Within r2SCAN+rVV10, AlBiSi2 in C2/m, monoclinic (non-spin-polarized) is found to have a formation energy from the elements of 0.1 eV/atom. Within r2SCAN+rVV10, Cr2S5Y2 in R-3m, rhombohedral is found to have a formation energy from the elements of -1.6 eV/atom. Within r2SCAN+rVV10, TiAlAs2 in Pnma is found to have a formation energy from the elements of -0.5 eV/atom. K2MnO4 in Pnma, orthorhombic was studied in r2SCAN+U, where its rigidity modulus equals 14 GPa and its Young's modulus E equals 37 GPa. Within r2SCAN+rVV10, P4Sn3Zn3 in P1, triclinic is found to have a ρ of 4.80 g/cm³, a ΔE vs. competing phases of 20 meV per atom and an E_coh of 3.17 eV/atom. Within DFT-r2SCAN, BaI4Li2 in I422, tetragonal is found to have a net magnetic moment μ of 0.0 μ_B/atom. LaNbSe4 in I-42m, tetragonal was studied in r2SCAN+rVV10, where its net magnetic moment μ equals 0.0 μ_B/atom. FeMnO3 in C2/m, monoclinic was studied in r2SCAN+U, where its formation energy from the elements equals -1.8 eV/atom. Within DFT-HSE06, Ge2O(BO3)2 in Cm is found to have a calculated band gap of 6.5 eV. Within DFT-HSE06, pyrite-type N2Si is found to have a calculated band gap of 6.7 eV. Mo2O5P in I41/amd, tetragonal was studied in r2SCAN+U, where its maximum local magnetic moment equals 1.44 Bohr magnetons, its saturation magnetic polarisation J_s equals 0.00 T and its energy by which FM order is favored over the best competing order equals -33 meV per magnetic atom. GeO3Ti2 in Cmc21, orthorhombic was studied in r2SCAN+U, where its ρ equals 4.57 g/cm³ and its ΔE vs. competing phases equals 48 meV per atom. Within DFT-r2SCAN, AlS3Sr2 in P2/c, monoclinic is found to have a V/N of 27 A^3/atom. Within r2SCAN+rVV10, CrMnAsF in P2/m is found to have a ρ of 5.67 g/cm³, a ΔE vs. competing phases of 102 meV per atom, an E_coh of 4.00 eV/atom and a density of states at the Fermi energy of 0.23 per eV per atom. C2ClCoNa3O6 in Fd-3, cubic was studied in r2SCAN+U, where its formation energy from the elements equals -1.8 eV/atom. Within r2SCAN+rVV10, wurtzite MgTe in P63mc, hexagonal is found to have a relative total energy ΔE of the NaCl-type polymorph of 36 meV per atom. O6SiSn2 in P21212, orthorhombic was studied in DFT-r2SCAN, where its calculated minimum direct band gap equals 2.82 eV. Within DFT-r2SCAN, Al2Ge2O7 in P-1 is found to have a ρ of 5.16 g/cm³, a ΔE vs. competing phases of 38 meV per atom and an E_coh of 5.63 eV/atom. Mg3O5Zr in Pc, monoclinic was studied in DFT-r2SCAN, where its V/N equals 11 A^3/atom. Within DFT-r2SCAN, AsFe3 in P63/mmc, hexagonal is found to have a rigidity modulus of 47 GPa and a Young's modulus E of 126 GPa. Within DFT-r2SCAN, CrGd2NiSi4 in Pmmn, orthorhombic is found to have a net magnetic moment μ of 0.0 μ_B/atom. Pt4ThZr3 in Pmma, orthorhombic was studied in DFT-r2SCAN, where its rigidity modulus equals 46 GPa and its Young's modulus E equals 126 GPa. Within r2SCAN+U, Ni2MnGeO6 in R-3 is found to have a net magnetic moment μ of 0.1 μ_B/atom. Within r2SCAN+U, C2CoNa3O7 in P-1, triclinic is found to have a formation energy from the elements of -1.6 eV/atom. Within DFT-r2SCAN, ZnGa2S4 in Fd-3m is found to have a K_0 of 90 GPa. Ti2MnFeRuCu in P4/nmm was studied in DFT-r2SCAN, where its formation energy from the elements equals -0.3 eV/atom. BaY2WTe6 in P21/m was studied in r2SCAN+rVV10, where its calculated minimum direct band gap equals 0.77 eV. AlF7Zr in P21/c, monoclinic (non-spin-polarized) was studied in r2SCAN+U+rVV10, where its ρ equals 4.05 g/cm³. CdSe4Ti2 in Fd-3m, cubic (double counting: fixed, bands: pbesol, kelvin: 600) was studied in PBEsol+DMFT at 600 K with a fixed double counting, where its DMFT magnetic-ion character of the band-edge states (lesser of the two edge values, 0 if there is no gap or a broad band defines it) equals 0.00 %. BGa2 in C2/m, monoclinic was studied in DFT-r2SCAN, where its net magnetic moment μ equals 0.0 μ_B/atom. Within PET-MAD, harmonic, on a structure that the potential relaxed and DFT didn't, LaAlSiS5 in P21/c is found to have a MLIP-predicted lowest ω_opt(Γ) (< 0 if imaginary) of 44 cm^-1, an ω_max(Γ) (MLIP, no LO-TO splitting) of 549 cm^-1, a lowest phonon frequency at cell-doubling wavevectors from a machine-learning potential (negative if imaginary) of 34 cm^-1, a wavenumber of the largest imaginary mode from a machine-learned force field (written as negative, 0 if absent) of 0 cm^-1, a maximum phonon frequency (machine-learning potential) of 570 cm^-1 and a MLIP-predicted mean phonon wavenumber of 248 cm^-1. ClFeO4W in P4/nmm, tetragonal was studied in r2SCAN+U+rVV10, where its ρ equals 4.92 g/cm³ and its ΔE vs. competing phases equals 53 meV per atom.